Ta2AlO6 (P42/mnm), (001) surface, 17.9 Å film by PBEsol -> E_surf 1.7 J m⁻²
YScFe₂CGe₂ (Cm), neutral iron-on-carbon antisite, 28 atoms per supercell by r2SCAN -> density of states within about 0.4 eV of the Fermi energy 0.548 states/eV per atom
Cd4S3Te (Cm), (010) surface, 6.4 Å film by r²SCAN+rVV10 -> VBM depth below vacuum 6.1 eV
Pt₂Al₃ (P-3m1), substitutional tungsten on the aluminum site (11-fold site), site fraction 1/27 by LDA (remark: doubtful: it includes the strain energy of another functional's geometry) -> substitution energy 3.5 eV
Ga₂TeSe (P2/m) by r²SCAN+D3(BJ) -> directionally averaged hole effective mass (harmonic mean) 0.245 m_e
wurtzite-stannite Ag₂ZnGeS₄ by r²SCAN+SOC -> directionally averaged hole effective mass (harmonic mean) 0.595 m_e
In₃AlO₆ (P-6m2) by PBEsol -> second-order elastic constant C33 254.5 GPa, second-order elastic constant C44 72.44 GPa, Poisson's ratio ν_H in the Hill approximation 0.341, v_L (polycrystal) 6.355 km s⁻¹, transverse wave speed c_T in a polycrystalline solid 3.123 km s⁻¹, Debye temperature from elastic constants 453.2 K
Hf₅NbFe₄ (110) (P4/mmm), film 6.6 angstroms in thickness by PET-OMat-S (machine-learned potential) -> E_surf 2.0 J m⁻²
Ba₃ScO (Pm-3m) by PBEsol -> average volume per atom 33 A^3/atom
Ba₂LaO₃ (001) (Immm), film 11.5 angstroms in thickness by PBEsol -> density of states within about 0.2 eV of the Fermi energy 0.335 states/eV per atom
ZrNbV₂Ge₂ (P4mm), substitutional chromium on the niobium site, site fraction 1/4 by PBEsol -> density of states within about 0.4 eV of the Fermi energy 0.582 states/eV per atom, spin polarization near E_F 9.06 %, net spin magnetisation per cell 1.858 Bohr magnetons, highest spin magnetic moment among all atomic sites 2.226 Bohr magnetons
Ca₄PoTe₃ (Pm-3m) by PBEsol -> directionally averaged hole effective mass (harmonic mean) 0.276 m_e, Hill shear modulus 24.43 GPa, Young's modulus E in the Hill approximation 60.73 GPa, Γ-point frequency of the computational cell's topmost phonon branch 174.8 1/cm, ΔH_mix relative to CaPo (Fm-3m) and CaTe (Fm-3m) 4.041 meV atom⁻¹, Poisson's ratio ν_H in the Hill approximation 0.243
Ca₁₀PbSb₅ (Amm2), two solute atoms far from each other by OFR2 -> density of states within about 0.4 eV of the Fermi energy 0.271 states/eV per atom
Zr₂Si (I4/mcm) by rVV10 -> density of states within about 0.4 eV of the Fermi energy 0.607 states/eV per atom
In2Al5AsSb6 (Imm2), neutral In-on-Al antisite (site 2 of 5), 28-atom cell, from the pure elements by PBEsol -> formation enthalpy 0.1 eV
Fe₃Ni₈ (001) (C2/m), film 8.6 angstroms in thickness by r2SCAN -> total magnetic moment per atom 1.4 Bohr magnetons per atom
Mg₂TaPt₃ (P4/mmm) by PBEsol -> K_0 162 GPa
CoNiSi₂ (010) (Pmc2₁), film 11.5 angstroms in thickness by r2SCAN -> electron work function 4.2 eV
SnNb2MoS8 (P3m1) by HSE06+D3(BJ) -> highest spin magnetic moment among all atomic sites 0.643 Bohr magnetons
Sr₄AuGa (P4/mmm) by PBEsol -> average volume per atom 35 A^3/atom
InAl₂NP₂ (100) (Imm2), film 3.8 angstroms in thickness by HSE06 -> mean nearest-neighbour distance 2.010 Å, vertical distance between the film's topmost and bottommost nuclei 2.809 Å, shortest nearest-neighbor distance 1.794 Å
α-cristobalite GeO2 (P41212), In substituting for Ge, 1 in 8 by HSE06 -> calculated gap between the highest occupied and lowest unoccupied levels 2.359 eV, net spin magnetisation per cell 1 Bohr magnetons, highest spin magnetic moment among all atomic sites 0.434 Bohr magnetons
IrB, slab cut parallel to the (11-20) plane, ~14 Å thick by PBEsol -> density of states within about 0.2 eV of the Fermi energy 0.439 states/eV per atom
Cr4AlTe8 (F-43m), (001) surface, 5.5 Å film by PBEsol+DMFT -> largest paramagnetic-state d-shell local moment at long times 3.470 Bohr magnetons, largest instantaneous d-electron local moment 3.691 Bohr magnetons